Calculations on Rb2Cu2ZrSe4 [C222, No. 21] with r2SCAN+rVV10 yield a frequency of the strongest Raman line of 229 cm⁻¹, a scattering efficiency of the strongest Raman line above 50 cm⁻¹ of 814.1 10⁻⁹ per cm and steradian, a scattering efficiency of all the Raman lines above 50 cm⁻¹, longitudinal ones aside of 2056.2 10⁻⁹ per cm and steradian, a share of the strongest Raman line in the area of all above 50 cm⁻¹, longitudinal ones aside of 40 % and a highest vibration at Γ, without the longitudinal shift of 297 cm⁻¹. Calculations on Ca6CBi2O [Fm-3m, No. 225] with r2SCAN+rVV10 yield a frequency of the strongest Raman line of 75 cm⁻¹, a scattering efficiency of the strongest Raman line above 50 cm⁻¹ of 4143.2 10⁻⁹ per cm and steradian, a scattering efficiency of all the Raman lines above 50 cm⁻¹, longitudinal ones aside of 9914.3 10⁻⁹ per cm and steradian, a share of the strongest Raman line in the area of all above 50 cm⁻¹, longitudinal ones aside of 42 % and a highest vibration at Γ, without the longitudinal shift of 466 cm⁻¹. With r2SCAN+rVV10, we obtain for Cs3SbOSe3 [Cmc2_1, No. 36] a frequency of the strongest Raman line of 218 cm⁻¹, a scattering efficiency of the strongest Raman line above 50 cm⁻¹ of 990.8 10⁻⁹ per cm and steradian, a scattering efficiency of all the Raman lines above 50 cm⁻¹, longitudinal ones aside of 2449.9 10⁻⁹ per cm and steradian, a share of the strongest Raman line in the spectrum's area of 40 % and a highest vibration at Γ, without the longitudinal shift of 692 cm⁻¹. Calculations on SrMg2Bi2 [P-3m1, No. 164] with r2SCAN+rVV10 (remark: with a line 82% as strong at 210 cm⁻¹) yield a frequency of the strongest Raman line of 89 cm⁻¹. With r2SCAN+rVV10, we obtain for Cs3SbSe3 [P2_13, No. 198] a frequency of the strongest Raman line of 217 cm⁻¹, a scattering efficiency of the strongest Raman line above 50 cm⁻¹ of 460.9 10⁻⁹ per cm and steradian, a scattering efficiency of all the Raman lines above 50 cm⁻¹, longitudinal ones aside of 1446.0 10⁻⁹ per cm and steradian, a share of the strongest Raman line in the spectrum's area of 32 % and a highest vibration at Γ, without the longitudinal shift of 220 cm⁻¹. With r2SCAN+rVV10, we obtain for LiAgO2 [Pnma, No. 62] a frequency of the strongest Raman line of 515 cm⁻¹, a scattering efficiency of the strongest Raman line above 50 cm⁻¹ of 3885.4 10⁻⁹ per cm and steradian, a scattering efficiency of all the Raman lines above 50 cm⁻¹, longitudinal ones aside of 6979.5 10⁻⁹ per cm and steradian, a share of the strongest Raman line in the area of all above 50 cm⁻¹, longitudinal ones aside of 56 % and a highest vibration at Γ, without the longitudinal shift of 688 cm⁻¹.